PBEsol gives rutile TiO2 (epitaxial (101) film, +1% in-plane biaxial strain, P1 symmetry) (remark: not checked against measurements; its symmetry isn't settled) a computed band gap E_g of 1.9 eV.
HSE06 on r²SCAN+rVV10 geometries predicts that polar orthorhombic (Pca21) Hf0.5Zr0.5O2 with Ge on 6.25% of the cation sites ((001) film at -1% biaxial strain, one quasi-random Hf15Zr15Ge2O64 cell, uniform polarization reversal with oxygen crossing the cation planes, through Pbcm) has a computed band gap E_g (at the transition state) of 5.3 eV.
HSE06 on r²SCAN+rVV10 geometries predicts that a Janus H-MoSTe monolayer (S-Mo-Te, Te facing up) on a single MoSe2 layer in AbA CaC registry (anion positions in capital letters, lowest plane first, strained to remove the lattice mismatch) (remark: not checked against measurements) has a computed band gap E_g of 0.8 eV.
r²SCAN+rVV10 predicts that a coherent rutile TiO2/HfO2 multilayer with periodic (100) stacking (space group P2, fully relaxed cell, 3/3 cation-plane repeat) (remark: not checked against measurements) has a computed band gap E_g of 2.6 eV.
HSE06 on r²SCAN+rVV10 geometries gives Te-doped tetragonal ZrO2 (P42/nmc) with 12.5% of the cation sites substituted (zero pressure, one Zr28Te4O64 SQS) (remark: not checked against measurements) a computed band gap E_g (counting any defect levels) of 4.3 eV.
HSE06 on r²SCAN+rVV10 geometries gives zb-Al0.83Sc0.17N:In with In on 4.17% of cation sites (zero pressure, one Al38Sc8In2N48 SQS) (remark: this method missed its lab check) a computed band gap E_g (counting any defect levels) of 4.3 eV.
r²SCAN+rVV10 predicts that tetragonal (P42/nmc) ZrO2:Sr with Sr at a cation-site fraction of 3.12% and compensating V_O at an O-site fraction of 1.56% (polar-phase (111) in-plane lattice, ε_∥ = 0%, this phase in its lowest-energy epitaxial orientation, single quasirandom Zr31SrO63 supercell) (remark: not checked against measurements) has a computed band gap E_g (counting any defect levels) of 4.4 eV.
HSE06 on r²SCAN+rVV10 geometries predicts that polar orthorhombic (Pca21) HfO2 ((001)-oriented film under 0% epitaxial (biaxial) strain, coherent switching by the shift-across (SA) path through Pbcm) has a computed band gap E_g (at the transition state) of 6.0 eV.
HSE06 on r²SCAN+rVV10 geometries gives the 180° ferroelectric domain wall parallel to (100) in the polar orthorhombic (Pca2_1) phase of Hf0.5Zr0.5O2 (with the tetragonal pattern kept and the polar layers in register, cations ordered in planes that alternate along b) (remark: not checked against measurements) a computed band gap E_g (of a single domain, on the supercell's k-mesh) of 5.7 eV, a computed band gap E_g (with the walls, on the supercell's k-mesh) of 5.6 eV, a ΔE_v (relative to single domain) of 0.04 eV and a conduction band edge relative to a single domain's of -0.07 eV.
HSE06 on r²SCAN+rVV10 geometries predicts that a 5-layer stack of MoS2 in AbA CaC AcA CbC BcB stacking (sites lettered from the bottom, anions in capitals) (remark: not checked against measurements) has a computed band gap E_g of 1.5 eV.
HSE06 on r²SCAN+rVV10 geometries gives layered hexagonal GaN doped with 16.7 cat% Sc, held flat (film constrained in plane to the (0001) net of the wurtzite phase, equibiaxial strain -3%, alloy modeled by one Ga40Sc8N48 SQS) (remark: this method missed its lab check) a computed band gap E_g (counting any defect levels) of 2.7 eV.
HSE06 on r²SCAN+rVV10 geometries predicts that chromium-doped Hf0.5Zr0.5O2 in the polar Pca2_1 phase, Cr on 6.25% of cation sites with compensating V_O on 1.56% of O sites (0 GPa, one Hf15Zr15Cr2O63 quasirandom supercell, lowest of the unconstrained ferroelectric switching paths found, 32 formula units) (remark: the saddle is unconfirmed) has a computed band gap E_g (at the transition state) of 3.6 eV.
HSE06 on r²SCAN+rVV10 geometries gives tetragonal (P42/nmc) ZrO2 co-doped with 12.5 at.% Gd and 12.5 at.% Nb (cation basis) (zero pressure, one Zr24Gd4Nb4O64 SQS) (remark: not checked against measurements; 4f levels left out) a computed band gap E_g (counting any defect levels) of 4.8 eV.
HSE06 on r²SCAN+rVV10 geometries predicts that perovskite-phase GdScO3 (film orientation: (001), biaxial strain: -2%, SG: P21/m) (remark: not checked against measurements; 4f levels left out) has a computed band gap E_g of 6.2 eV.
HSE06 on r²SCAN+rVV10 geometries predicts that polar orthorhombic (Pca21) Hf0.5Zr0.5O2 with Ce on 6.25% of the cation sites ((001) film at 0% biaxial strain, one quasi-random Hf15Zr15Ce2O64 cell, uniform polarization reversal with oxygen crossing the cation planes, through Pbcm) has a computed band gap E_g (at the transition state) of 4.0 eV.
HSE06 on r²SCAN+rVV10 geometries gives a T-phase PtSe2 homobilayer with parallel AA stacking (sites labeled bottom to top, uppercase for anions and lowercase for cations) (remark: not checked against measurements) a computed band gap E_g of 1.1 eV.
HSE06 on r²SCAN+rVV10 geometries predicts that perovskite SrTiO3 with 1 Bi and 1 Li both substituting for Sr per 4 formula units (lowest-energy ordering sampled, stress-free Pm structure) (remark: not checked against measurements) has a computed band gap E_g of 3.9 eV.
HSE06 on r²SCAN+rVV10 geometries gives manganese-doped ZrO2 in the polar Pca2_1 phase, Mn on 3.12% of cation sites with compensating V_O on 1.56% of O sites (zero pressure, one Zr31MnO63 SQS) (remark: not checked against measurements) a computed band gap E_g (counting any defect levels) of 3.5 eV.
HSE06 predicts that tetragonal (P42/nmc) Hf0.75Zr0.25O2:Ba with Ba at a cation-site fraction of 3.12% and compensating V_O at an O-site fraction of 1.56% (zero pressure, one Hf23Zr8BaO63 SQS) (remark: not checked against measurements; the tetragonal cell is distorted, and is tetragonal only on average) has a computed band gap E_g (counting any defect levels) of 5.7 eV.
LDA gives wurtzite ZnO co-doped with Na (8.33% of cation sites) and In (8.33% of cation sites) (zero pressure, one Zn40Na4In4O48 SQS) (remark: the same calculation in HSE06 missed its lab check) a computed band gap E_g (counting any defect levels) of 0.4 eV.
HSE06 on r²SCAN+rVV10 geometries predicts that charge-compensated Y/Gd co-doped polar orthorhombic HfO2 (Pca2_1) with Y on 3.12% and Gd on 3.12% of cation sites and vacancies on 1.56% of O sites (unstressed, one Hf30YGdO63 SQS, uniform polarization inversion, polar → tetragonal → reversed polar) (remark: the tetragonal structure is distorted; 4f levels left out) has a computed band gap E_g (at the transition state) of 5.4 eV.
HSE06 on r²SCAN+rVV10 geometries gives monoclinic ZrO2, space group P21/c, with Ti substituted on 12.5% of the cation sublattice (polar-phase (001) in-plane lattice, ε_∥ = 0%, this phase in its lowest-energy epitaxial orientation, single quasirandom Zr28Ti4O64 supercell) (remark: not checked against measurements) a computed band gap E_g (counting any defect levels) of 4.7 eV.
LDA predicts that rutile TiO2 with 2 Ti replaced by La and 2 O by F in a supercell of 8 formula units (relaxed to zero stress, lowest-energy configuration sampled, SG P1) (remark: not checked against measurements; the rutile cell is partly reconstructed) has a computed band gap E_g of 2.7 eV.
HSE06 gives tetragonal (P42/nmc) HfO2 with Y on 12.5% of the cation sites and compensating vacancies on 3.12% of the O sites, with the dopants filling adjacent cation planes in turn, normal to the polar phase's a axis (stress-free, Hf28Y4O62 cell) (remark: not checked against measurements; the tetragonal cell is distorted, and is tetragonal only on average) a computed band gap E_g (counting any defect levels) of 6.0 eV.